First-principles data

F incorporated interstitially just under the mixed Si–Ti termination of Ti5Si3(0001), F areal density 2.1 nm⁻², energetically preferred site in the top 2.15 Å of the solid; r²SCAN+rVV10 on rescaled rev-vdW-DF2 geometries (remark: the same calculation in rev-vdW-DF2 missed its lab check on pure metals; the slab may have a lower magnetic state; not fully relaxed; reference state: not fully relaxed); energy relative to F on the surface: 1.45 eV
glassy ZrSiO4, one Kr atom, most favorable site in one cell, center to nearest glass atom 2.76 Å before insertion, shortest contact after insertion 3.09 Å for Kr–O, no thermal motion; r²SCAN+rVV10 (remark: a learned potential made the glass; bonds of the glass change); harmonic wavenumber of the guest with the glass held still (highest mode): 90 cm-1; harmonic wavenumber of the guest with the glass held still (2nd highest mode): 80 cm-1; harmonic wavenumber of the guest with the glass held still (3rd highest mode): 50 cm-1
W in Pm-3n, cubic, Pt dissolved; RPBE on r²SCAN geometries (remark: the same calculation in r2SCAN missed its lab check on differences between solutes); equilibrium activation energy of diffusion by vacancies, from its most stable site: 6.45 eV
4H-SiC, La_Si, 4H, site Si_k, charge 0, 2S = 1, directional avg.; HSE06 (partly with r²SCAN force constants) + T-matrix and Boltzmann transport (remark: the same calculation in r2SCAN missed its lab check; leaves out scattering by the defect's spin or reorientation; from a small supercell, whose images affect the defect strongly; the force constants are rough); lattice thermal conductivity at 300 K (1e17 defects/cm³): 464 W/(m K); lattice thermal conductivity at 300 K (1e18 defects/cm³): 421 W/(m K); lattice thermal conductivity at 300 K (1e19 defects/cm³): 298 W/(m K); lattice thermal conductivity at 300 K (1e20 defects/cm³): 120 W/(m K)
atomic B adsorbate/Ir(100) system; rev-vdW-DF2; shortest bond from adsorbate B to surface Ir: 2.10 Å
amorphous InGaZnO4 capped with amorphous SiO2 (model no. 2), Si atom (bonded to 1 F at 1.58 Å and 3 O at 1.62 to 1.64 Å; bonded to the added F; 0.9 Å into the amorphous SiO2 from the interface) at an O vacancy with added 2 F (charge 0; at the interface) in a stack; PBEsol ΔSCF on HSE06 geometries (remark: atoms' shifts narrowly missed their lab check; one small model of the interface; the frozen core made Si's shifts 12% too large in test molecules); core-level Si 2p binding-energy shift (relative to the mean line inside the amorphous SiO2 without the defect): 0.28 eV; initial-state part of the Si 2p shift (relative to the mean line inside the amorphous SiO2 without the defect): 0.44 eV; final-state (screening) part of the Si 2p shift (relative to the mean line inside the amorphous SiO2 without the defect): -0.16 eV
HfSiO4 in I4_1/amd, tetragonal, N_i, lowest-energy structure on the migration pathway; r2SCAN (remark: not checked against measurements); relaxation volume (charge +3, Fermi level at the valence band top): 8.5 Å³; relaxation volume (charge +3, Fermi level at the conduction band bottom): 20.5 Å³
aqueous reaction CH3C(O)OOH + H16GeO2Si9 (SMILES [OH][Ge]1([OH])[SiH]2[SiH2][SiH]3[SiH2][SiH]([SiH2]2)[SiH2][SiH]1[SiH2]3) → CH3COOH + H16GeO3Si9 (SMILES [OH][Ge]1([OH])[O][SiH]2[SiH2][SiH]3[SiH2][SiH]([SiH2]2)[SiH2][SiH]1[SiH2]3), purely implicit solvation in pure water, undissociated molecules at 1 M; ωB97M-V/C-PCM//B3LYP-D4 (remark: checked against only a few measurements); Gibbs energy of reaction at 25 °C: -432.6 kJ/mol
Si(111):F (1 F on each outermost Si), recoil ejection of Si from the surface, Si kicked along the outward surface normal with 13.01 eV, bonded by 4 Si-Si bonds, 2.36 Å beneath the topmost atom, 1.15 nm² supercell, T = 0 K, single trajectory; r²SCAN molecular dynamics; rise of the Si (at 54.51 fs): 3.56 Å; rise of the Si (at 66.34 fs): 4.00 Å; rise of the Si (at 84.5 fs): 4.52 Å; rise of the Si (at 110.65 fs): 5.00 Å
Ru(0001), with a quarter layer of O in hcp hollows (2×2), band of the skeletal bend at N bonded to two C and two Ru (mixed with the motion of the slab's own bonds; the 3rd highest in wavenumber of 3 such; one mode per cell) at the reacting site after the step Ti(NMe2)4 → Ti(NMe2)3* + NMe2*, 1.0 nm² supercell; rev-vdW-DF2 (remark: not checked against measurements; the product may have lower forms); infrared intensity (per cell, field normal to the surface): 0.2 km/mol
clean monoclinic HfO2(001) surface, surface Hf atom (bonded to 5 O, and to F of the adsorbate; 0.9 Å below the adsorbate-free surface's top heavy atom; one of 3 alike) beside reacted ClF3 (split into ClF (on O) and 2 × F (on Hf)), surface concentration Γ = 0.95 nm⁻²; PBEsol ΔSCF on r²SCAN+rVV10 geometries (remark: its lab check passed, but had no case like this; the surface is metastable, as it has a lower form; other products may be lower; less sure for a transition metal in a compound); core-level Hf 4f7/2 binding-energy shift (relative to the substrate's own line): 0.19 eV
H2O2/HCl oxidation of the Ge-Ge bond in GeH2(OH)-GeH3, a cluster model of germanium, in water, multi-step oxidation pathway, 3 extra explicit waters, 1 mol L⁻¹ pre-associated etchant; ωB97M-V/SMD//B3LYP-D4 (remark: this method missed its lab check; no saddle was found, so a constrained structure stands in for it); Gibbs energy of the first transition state relative to the separated reactants (Ge-O forms, 25 °C): 21.4 kJ/mol
beta-Si3N4 (0001) (clean surface), surface Si atom (bonded to 3 N, and to Cl of the adsorbate; 0.3 Å below the adsorbate-free surface's top heavy atom) beside reacted SiHCl3 (split into Cl2HSi (on N and Si) and Cl (on Si)), surface concentration Γ = 0.67 nm⁻²; r²SCAN ΔSCF on r²SCAN+rVV10 geometries (remark: its lab check passed, but had no case like this; the surface is metastable, as it has a lower form; other products may be lower); core-level Si 2p3/2 binding energy (from the vacuum level of the adsorbate-free surface, calibrated to one measured line): 107.32 eV; core-level Si 2p3/2 binding-energy shift (relative to the substrate's own line): 0.51 eV; initial-state part of the Si 2p3/2 shift (relative to the substrate's own line): 0.56 eV; final-state (screening) part of the Si 2p3/2 shift (relative to the substrate's own line): -0.05 eV
TiSi in Pnma, Cr migration by the vacancy mechanism, on Ti's site, paired with a vacancy of Ti, axes b < c < a; PBEsol on r²SCAN geometries (remark: not checked against measurements; activation energies built on it missed their lab check); migration barrier (along [010]): 3.22 eV; upper bound on the migration barrier (in all three dimensions): 3.74 eV; top of the highest hop in which the guest moves (above the lowest guest-vacancy pair): 2.92 eV
initially bare α-quartz SiO2(0001), closed by siloxane bridges, after replacing 0.7 O per nm² by S, reaction O(surface) + H2S(g) → S(surface) + H2O(g), surface unit cell of 1.44 nm²; r²SCAN+rVV10 (remark: not checked against measurements); mean reaction energy (from zero up to this coverage): 1.67 eV
otherwise bare β2(2×4)-reconstructed GaAs(001) surface, reaction Al(CH3)2* → AlCH3* + CH3* (decomposition of an adsorbed fragment; the group's CH3 moves to a surface Ga atom that is two bonds from its site, and its Al atom bonds to a surface As atom that is bonded to its site) at a threefold atom at the trench's edge and the dimer atom that it bears (Ga-CH3 and As-Al(CH3)2), surface cell area 2.55 nm²; RPBE//r²SCAN+rVV10 (remark: r2SCAN+rVV10 missed its lab check on barriers; the surface rearranged as it relaxed); activation barrier: 1.21 eV; reverse barrier: 0.65 eV
adsorbed CH3OH splitting into adsorbed CH3 and OH on Rh(111) predosed with 1.9 (EtCp) per nm², 1.57 nm² surface supercell; rev-vdW-DF2 (remark: this method missed its lab check on clean surfaces' barriers); activation barrier from the adsorbed reactant: 2.08 eV; reverse activation barrier from the separately adsorbed products: 2.21 eV; energy of the transition state relative to the gas-phase reactant: 1.48 eV
bare (110)-oriented Mo, band of the symmetric Mo-C stretch of CH3 bonded to three Mo (one mode per cell) at the reacting site after the step AlMe2(OiPr) → AlMe(OiPr)* + Me*, 1.1 nm² supercell; r²SCAN+rVV10 (remark: the product may have lower forms); mean length of the stretching bonds: 2.350 Å; Cartesian force constant between the bond's two atoms (along the bond): 3.6 eV/Å²
Ni(CH2CHCH2)2 on Al/Ni-terminated NiAl(110) in the presence of preadsorbed hydrogen (10.7 × 10¹⁴ atoms/cm²), 0.94 nm² surface supercell; optB88-vdW//rev-vdW-DF2 (remark: the same calculation in rev-vdW-DF2 missed its lab check on clean surfaces; the layer rearranges into a higher form than its reference, and a lower one may exist); adsorption energy (negative if bound): -0.92 eV; change in adsorption energy from the clean surface (positive if weaker): 0.07 eV
sapphire (Al2O3), C_O-Si_Al, charge +1, spin 1, about C1 symmetry, nucleus: Al with 5 O at 1.84 to 1.98 Å and 1 C at 2.00 Å, 2.0 Å from the atom with the most spin; DD-PBE0 on HSE06 geometries; quadrupole coupling eQVzz/h of ²⁷Al: -4.91 MHz; net spin on the atom (in its Voronoi cell): 0.048 electrons
wurtzite AlN in P63mc, C on Al's site, net spin 1 μB at charge 0 and 0 μB at charge -1; HSE06 (remark: such values missed their lab check); emission width at 0 K (hole capture at charge -1): 0.82 eV
Al_6 adsorbed on C54-phase TiSi2(001), clean surface; r²SCAN+rVV10 (remark: the thin slab distorts; the surface is metastable, as it has a lower form; this method missed its lab check; reactions weren't searched for, so a lower one may exist); energy of a form that breaks surface bonds, relative to the lowest intact form: 0.01 eV
MoCl5-adsorbed hydroxylated wurtzite ZnO(0001) slab with 5.6 bridging OH/nm², molecular adsorption, coverage 0.92 nm⁻²; r²SCAN+rVV10 (remark: partly dissociated, with a bond stretched by over 18%; the slab has an unscreened polarization field; at best metastable, as a reacted form is lower in r2SCAN+rVV10; a bond of the surface opens); net Bader charge on the adsorbate: -0.58 e; vacuum level shift on adsorption: 2.59 eV; magnitude of the adsorbate's Hirshfeld spin moment: 1.04 μB
glassy In2O3, reaction In-O + NH3 → In-NH2 + H-O of one molecule with one In-O bond, at one 2.1 Å bond picked for a low transition state, with the attacked In bonded to 5 O, and the leaving O to 4 In at angles of 109°, 122° and 123° to the bond, in the product; r²SCAN+rVV10 (remark: a learned potential made the glass; other bonds change too); distance from the attacked In to the leaving O: 2.60 Å; distance from the attacked In to the molecule's N: 2.31 Å; distance from the molecule's N to the transferred H: 1.50 Å; distance from the leaving O to the transferred H: 1.00 Å